When rutile TiO₂ codoped with 1 Bi_Ti and 1 F_O per 8 f.u. (lowest arrangement found, stress-free, space group Cm) is calculated with r²SCAN+rVV10 (remark: not checked against measurements), the avg. bond distance for Ti is 1.927 Å, the minimum first-shell bond length R_min of Ti is 1.793 Å, the effective coordination number of Ti is 5.3, the maximum deviation of titanium from its ideal crystallographic position is 0.35 Å, the avg. bond distance for Bi is 2.278 Å and the minimum first-shell bond length R_min of Bi is 2.252 Å.
We ran r²SCAN+rVV10 on TiO₂:Hf (rutile, 1 Hf_Ti in 8 f.u.) ((110) film at 0% biaxial strain, space group C2/m) (remark: not checked against measurements; for one orientation of the dopants) and found that its avg. bond distance for Ti is 1.954 Å, its minimum first-shell bond length R_min of Ti is 1.880 Å, its effective coordination number of Ti is 5.8, its maximum deviation of titanium from its ideal crystallographic position is 0.14 Å, its avg. bond distance for Hf is 2.057 Å and its minimum first-shell bond length R_min of Hf is 2.049 Å.
We ran r²SCAN+rVV10 on r-TiO₂ (rutile phase) ((101) film strained 25% of the way to the lattice of IrO2, space group P21/c) (remark: not checked against measurements) and found that its avg. bond distance for Ti is 1.953 Å, its minimum first-shell bond length R_min of Ti is 1.945 Å, its effective coordination number of Ti is 6, its maximum deviation of titanium from its ideal crystallographic position is 0.00 Å and its maximum deviation of oxygen from its ideal crystallographic position is 0.01 Å.
When an α-PbO₂-type (TiO₂)_8 cell with Sc occupying 1 and V occupying 1 of the Ti positions (lowest arrangement found, stress-free, space group P1) is calculated with r²SCAN+rVV10 (remark: not checked against measurements; the α-PbO2-type cell's phonons weren't tested), the avg. bond distance for Ti is 1.936 Å, the effective coordination number of Ti is 5.4, the avg. bond distance for V is 1.790 Å, the effective coordination number of V is 4.4, the avg. bond distance for Sc is 2.079 Å and the effective coordination number of Sc is 5.9.
When anatase TiO2 with 1 Ca for Ti and 1 O vacancy in 8 formula units (lowest arrangement found, stress-free, space group Cm) is calculated with r²SCAN+rVV10 (remark: not checked against measurements; the anatase cell is probably only metastable), the avg. bond distance for Ti is 1.919 Å, the effective coordination number of Ti is 5.4, the avg. bond distance for Ca is 2.270 Å and the effective coordination number of Ca is 5.2.
We ran r²SCAN+rVV10 on rutile TiO2 with 2 Y for Ti and 1 O vacancy in 16 formula units (lowest arrangement found, stress-free, space group P1) (remark: not checked against measurements; the rutile cell is partly reconstructed; the rutile cell can't hold a distortion that may lower it) and found that its avg. bond distance for Ti is 1.930 Å, its minimum first-shell bond length R_min of Ti is 1.760 Å, its effective coordination number of Ti is 5.3, its maximum deviation of titanium from its ideal crystallographic position is 0.48 Å, its avg. bond distance for Y is 2.231 Å and its minimum first-shell bond length R_min of Y is 2.162 Å.
We ran r²SCAN+rVV10 on an α-PbO₂-type (TiO₂)_16 cell with Sc occupying 1 and Ta occupying 1 of the Ti positions (lowest arrangement found, stress-free, space group P1) (remark: not checked against measurements; the α-PbO2-type cell's phonons weren't tested) and found that its avg. bond distance for Ti is 1.941 Å, its effective coordination number of Ti is 5.5, its avg. bond distance for Ta is 1.973 Å, its effective coordination number of Ta is 5.7, its avg. bond distance for Sc is 2.076 Å and its effective coordination number of Sc is 5.9.
When rutile TiO₂ with 1 Ti replaced by Ba and 2 interstitial hydrogen in a supercell of 16 formula units (lowest arrangement found, stress-free, space group P1) is calculated with r²SCAN+rVV10 (remark: not checked against measurements; the rutile cell is partly reconstructed; the rutile cell can't hold a distortion that may lower it), the avg. bond distance for Ti is 1.937 Å, the minimum first-shell bond length R_min of Ti is 1.801 Å, the effective coordination number of Ti is 5.3, the maximum deviation of titanium from its ideal crystallographic position is 0.41 Å, the avg. bond distance for Ba is 2.444 Å and the minimum first-shell bond length R_min of Ba is 2.383 Å.
When brookite TiO2 with 2 Mg for Ti and 2 O vacancies in 8 formula units (lowest arrangement found, stress-free, space group P21) is calculated with r²SCAN+rVV10 (remark: not checked against measurements; the brookite cell is partly reconstructed; the brookite cell's phonons weren't tested), the avg. bond distance for Ti is 1.913 Å, the effective coordination number of Ti is 5.1, the avg. bond distance for Mg is 2.011 Å and the effective coordination number of Mg is 4.6.
We ran r²SCAN+rVV10 on Be-doped anatase TiO₂ with 1 Be substituting for Ti and 1 oxygen vacancy per 12 formula units (lowest arrangement found, stress-free, space group Cm) (remark: not checked against measurements) and found that its avg. bond distance for Ti is 1.923 Å, its minimum first-shell bond length R_min of Ti is 1.766 Å, its effective coordination number of Ti is 5.5, its maximum deviation of titanium from its ideal crystallographic position is 0.38 Å, its avg. bond distance for Be is 1.661 Å and its minimum first-shell bond length R_min of Be is 1.630 Å.
When a rutile TiO₂ supercell (8 formula units) with 2 Y and 1 W substituting for Ti atoms (lowest arrangement found, stress-free, space group Imm2) is calculated with r²SCAN+rVV10 (remark: not checked against measurements), the avg. bond distance for Ti is 1.923 Å, the minimum first-shell bond length R_min of Ti is 1.786 Å, the effective coordination number of Ti is 5.1, the maximum deviation of titanium from its ideal crystallographic position is 0.41 Å, the avg. bond distance for W is 1.810 Å and the minimum first-shell bond length R_min of W is 1.768 Å.
We ran r²SCAN+rVV10 on rutile TiO2 with 1 Y for Ti and 1 F for O in 8 formula units (lowest arrangement found, stress-free, space group Cm) (remark: not checked against measurements) and found that its avg. bond distance for Ti is 1.934 Å, its minimum first-shell bond length R_min of Ti is 1.822 Å, its effective coordination number of Ti is 5.4, its maximum deviation of titanium from its ideal crystallographic position is 0.27 Å, its avg. bond distance for Y is 2.202 Å and its minimum first-shell bond length R_min of Y is 2.166 Å.
We ran r²SCAN+rVV10 on the α-PbO₂ phase of TiO₂ with 2 scandium in place of titanium and 1 oxygen vacancy per 12 formula units (lowest arrangement found, stress-free, space group P1) (remark: not checked against measurements; the α-PbO2-type cell's phonons weren't tested) and found that its avg. bond distance for Ti is 1.923 Å, its effective coordination number of Ti is 5.2, its avg. bond distance for Sc is 2.099 Å and its effective coordination number of Sc is 5.8.
We ran PBEsol on the 8-formula-unit anatase TiO₂ cell containing 2 Pb_Ti and 2 oxygen vacancies (V_O) (lowest arrangement found, stress-free, space group P-1) (remark: not checked against measurements; the anatase cell is probably only metastable) and found that its avg. bond distance for Ti is 1.876 Å, its minimum first-shell bond length R_min of Ti is 1.758 Å, its effective coordination number of Ti is 4.6, its maximum deviation of titanium from its ideal crystallographic position is 0.47 Å, its avg. bond distance for Pb is 2.444 Å and its minimum first-shell bond length R_min of Pb is 2.298 Å.
We ran r²SCAN+rVV10 on a rutile-based superlattice of TiO₂ and GeO₂ layered parallel to the (100) plane (3 and 1 cation planes in turn, stress-free, space group P2/m) (remark: not checked against measurements) and found that its avg. bond distance for Ti is 1.949 Å, its minimum first-shell bond length R_min of Ti is 1.924 Å, its effective coordination number of Ti is 6, its maximum deviation of titanium from its ideal crystallographic position is 0.04 Å, its avg. bond distance for Ge is 1.903 Å and its minimum first-shell bond length R_min of Ge is 1.894 Å.
We ran r²SCAN+rVV10 on the 4-formula-unit perovskite SrTiO₃ cell containing 1 Al and 1 Ta in place of Ti atoms (lowest arrangement found, stress-free, space group P4/m) (remark: not checked against measurements) and found that its avg. bond distance for Ti is 1.957 Å, its minimum first-shell bond length R_min of Ti is 1.933 Å, its effective coordination number of Ti is 6, its maximum deviation of titanium from its ideal crystallographic position is 0.00 Å and its maximum deviation of oxygen from its ideal crystallographic position is 0.35 Å.
We ran r²SCAN+rVV10 on rutile-phase TiO₂ containing 2 Y in place of Ti and 1 vacant O site per 8 formula units (lowest arrangement found, stress-free, space group Imm2) (remark: not checked against measurements) and found that its avg. bond distance for Ti is 1.905 Å, its minimum first-shell bond length R_min of Ti is 1.763 Å, its effective coordination number of Ti is 4.9, its maximum deviation of titanium from its ideal crystallographic position is 0.45 Å, its avg. bond distance for Y is 2.239 Å and its minimum first-shell bond length R_min of Y is 2.201 Å.
When a rutile-based superlattice of TiO₂ and HfO₂ layered parallel to the (110) plane (3 and 1 cation planes in turn, stress-free, space group Pm) is calculated with r²SCAN+rVV10 (remark: not checked against measurements; the rutile cell can't hold a distortion that may lower it), the avg. bond distance for Ti is 1.954 Å, the minimum first-shell bond length R_min of Ti is 1.835 Å, the effective coordination number of Ti is 5.5, the maximum deviation of titanium from its ideal crystallographic position is 0.20 Å, the avg. bond distance for Hf is 2.038 Å and the minimum first-shell bond length R_min of Hf is 2.010 Å.
We ran r²SCAN+rVV10 on TiO₂:Ce (rutile, 2 Ce_Ti in 8 f.u.) (one quasi-random cell, stress-free, space group P1) (remark: not checked against measurements; the rutile cell is partly reconstructed) and found that its avg. bond distance for Ti is 1.945 Å, its minimum first-shell bond length R_min of Ti is 1.826 Å, its effective coordination number of Ti is 5.4, its maximum deviation of titanium from its ideal crystallographic position is 0.28 Å, its avg. bond distance for Ce is 2.213 Å and its minimum first-shell bond length R_min of Ce is 2.135 Å.
When an anatase TiO₂ supercell of 16 formula units with 1 Ti replaced by Mg and 2 H added interstitially (lowest arrangement found, stress-free, space group P1) is calculated with r²SCAN+rVV10 (remark: not checked against measurements), the avg. bond distance for Ti is 1.944 Å, the minimum first-shell bond length R_min of Ti is 1.800 Å, the effective coordination number of Ti is 5.9, the maximum deviation of titanium from its ideal crystallographic position is 0.13 Å, the avg. bond distance for Mg is 2.015 Å and the minimum first-shell bond length R_min of Mg is 1.953 Å.
We ran r²SCAN+rVV10 on the 180° domain wall on (100) in tetragonal PbTiO3 and found that its mean bond length dav of Ti away from the domain wall is 1.929 Å, its mean bond length dav of Pb away from the domain wall is 2.644 Å, its mean bond length dav of Ti in the domain-wall layer is 1.971 Å, its mean bond length dav of Pb in the domain-wall layer is 2.823 Å, its average Pb bond length in the activated state for wall propagation is 2.831 Å and its average Ti bond length in the activated state for wall propagation is 1.995 Å.
We ran r²SCAN+rVV10 on an anatase TiO₂ supercell of 8 formula units with 1 Ti replaced by Nd and 1 H added interstitially (lowest arrangement found, stress-free, space group P1) (remark: not checked against measurements) and found that its avg. bond distance for Ti is 1.940 Å, its effective coordination number of Ti is 5.7, its avg. bond distance for Nd is 2.318 Å, its effective coordination number of Nd is 5.7, its avg. bond distance for H is 0.976 Å and its effective coordination number of H is 1.
When an α-PbO₂-type (TiO₂)_8 cell with Al occupying 1 and Ta occupying 1 of the Ti positions (lowest arrangement found, stress-free, space group P1) is calculated with r²SCAN+rVV10 (remark: not checked against measurements; the α-PbO2-type cell's phonons weren't tested), the avg. bond distance for Ti is 1.940 Å, the effective coordination number of Ti is 5.5, the avg. bond distance for Ta is 1.966 Å, the effective coordination number of Ta is 5.6, the avg. bond distance for Al is 1.912 Å and the effective coordination number of Al is 5.9.
When anatase TiO₂ co-doped with 2 Ga and 2 Ta on Ti sites per 8 formula units (lowest arrangement found, stress-free, space group C2/m) is calculated with r²SCAN+rVV10 (remark: not checked against measurements), the avg. bond distance for Ti is 1.948 Å, the minimum first-shell bond length R_min of Ti is 1.883 Å, the effective coordination number of Ti is 5.9, the maximum deviation of titanium from its ideal crystallographic position is 0.07 Å, the avg. bond distance for Ga is 1.971 Å and the minimum first-shell bond length R_min of Ga is 1.931 Å.